Simulation summary

Task: estimate the PBEsol result for the band of the skeletal bend at C bonded to C and three F (mixed with the skeletal bend at Hf bonded to seven O; skeletal bend at C bonded to C and two O; the 4th highest in wavenumber of 4 such; one mode per cell) at the reacting site after the step OH* + CF3COOH → O2CCF3* + H2O on hydroxylated m-HfO2(-111) surface (OH coverage: 2.3 nm⁻² terminal, 2.3 nm⁻² bridging) (cell area 1.3 nm²) (remark: such values missed their lab check in r2SCAN+rVV10; the product may have lower forms).
Answer: harmonic vibrational frequency 317 1/cm

Q: What does r²SCAN+rVV10 give for the band of the O-C stretch of CH3 bonded to O (mixed with the antisymmetric Si-O stretch of O bonded to two Si; the lower in wavenumber of 2 such; one mode per cell) at the reacting site after the step O-H* + SiPh(OMe)3 → O-SiPh(OMe)2* + MeOH on a-SiO2 surface at a coverage of 4.1 OH/nm² (cell area 1.5 nm²) (remark: such values missed their lab check in r2SCAN+rVV10; one small patch, and a learned potential made the glass; the product may have lower forms)?
A: The harmonic vibrational frequency is 1065 1/cm.

Task: estimate the ωB97X-D3(BJ) result for gaseous LaOBr⁺ (doublet, cation of: bromooxolanthanum).
Answer: mode 1 harmonic frequency (3 modes sorted low to high) 80 1/cm, mode 2 harmonic frequency (3 modes sorted low to high) 290 1/cm and mode 3 harmonic frequency (3 modes sorted low to high) 556 1/cm

Task: estimate the ωB97X-D3(BJ) result for gaseous SiBr3 (name: tribromosilyl radical).
Answer: mode 1 harmonic frequency (6 modes sorted low to high) 102 1/cm, mode 2 harmonic frequency (6 modes sorted low to high) 102 1/cm, mode 3 harmonic frequency (6 modes sorted low to high) 161 1/cm, mode 4 harmonic frequency (6 modes sorted low to high) 359 1/cm, mode 5 harmonic frequency (6 modes sorted low to high) 490 1/cm and mode 6 harmonic frequency (6 modes sorted low to high) 490 1/cm

Task: estimate the r2SCAN result for the (H_i + Mg_Si) complex in β-Si3N4 (charge -1, C1 symmetry, local vibrational mode: the 2nd highest of 3 found about its light atoms, a bend or wag of H across its bond to N) (remark: further local modes may be missing).
Answer: harmonic frequency 1378 1/cm and harmonic LVM frequency for ¹⁵N instead of ¹⁴N at one nitrogen located 1.04 Å from the defect hydrogen 1374 1/cm

Q: What does rev-vdW-DF2 give for the band of the antisymmetric stretch of H bonded to B and Si (mixed with the symmetric stretch of H bonded to B and Si; one mode per cell) at the reacting site after the step B2H6(g) → BH3* + BH3(g) (at the two atoms of one dimer (bare Si and bare Si)) on otherwise H-covered Si(001)-2×1 (2.4 nm² cell) (remark: the product may have lower forms)?
A: The harmonic vibrational frequency is 1231 1/cm.

Task: estimate the RPBE at r²SCAN's lattice result for the (H_i + V_O) complex in α-Al2O3 in R-3c (charge -3, C1 symmetry, local vibrational mode: the 2nd highest of 3).
Answer: harmonic frequency 1520 1/cm

Task: estimate the HSE06 at r²SCAN's lattice result for a H_i center in ZnO (charge +1, C3v symmetry, local vibrational mode: the 3rd highest of 3, mostly of atoms other than the defect's H, in a phonon gap) (remark: its lab check passed, but had no case like this).
Answer: harmonic frequency 342 1/cm

Task: estimate the r2SCAN result for the (Li_Ga + Ca_Ga) complex in GaN (charge -2, Cs symmetry, local vibrational mode: the 5th highest of 5 found about its light atoms, in a phonon gap) (remark: its lab check passed, but had no case like this; the defect has a further local mode, which wasn't calculated; further local modes may be missing).
Answer: harmonic frequency 403 1/cm and harmonic frequency with ⁶Li replacing ⁷Li at the defect's Li site 415 1/cm

Task: estimate the ωB97X-D3(BJ) result for gaseous ZrF2Cl (name: chlorodifluorozirconium).
Answer: mode 1 harmonic frequency (6 modes sorted low to high) 64 1/cm, mode 2 harmonic frequency (6 modes sorted low to high) 114 1/cm, mode 3 harmonic frequency (6 modes sorted low to high) 152 1/cm, mode 4 harmonic frequency (6 modes sorted low to high) 407 1/cm, mode 5 harmonic frequency (6 modes sorted low to high) 653 1/cm and mode 6 harmonic frequency (6 modes sorted low to high) 669 1/cm

Task: estimate the PBEsol result for the band of the in-plane vibration of H bonded to three Ru (the higher in wavenumber of 2 such; one mode per cell) at the reacting site after the step EtSH → SEt* + H* (EtSH dissociates at a bond to H) on clean Ru(0001) surface (cell area 1.0 nm²) (remark: such values missed their lab check in r2SCAN+rVV10; the product may have lower forms).
Answer: harmonic vibrational frequency 843 1/cm

Task: estimate the PBEsol at r²SCAN's lattice result for the (H_i + La_Zr) complex in m-ZrO2 (charge 0, C1 symmetry, local vibrational mode: the highest of 2, mainly a stretch of O-H) (remark: the structure may be metastable in r2SCAN; rough, as the stretch pulls hard on its neighbours).
Answer: harmonic frequency 3130 1/cm